{"compound": "W₃Ru₂Al₃", "space_group": "Pmm2, #25", "method": "GGA-PBE", "volume per atom [Å^3/atom]": 14.9}